Calculated properties

PtSSe (space group C2/m), sheet, 1 layer
functional: r2SCAN meta-GGA
electron affinity: 4.47 eV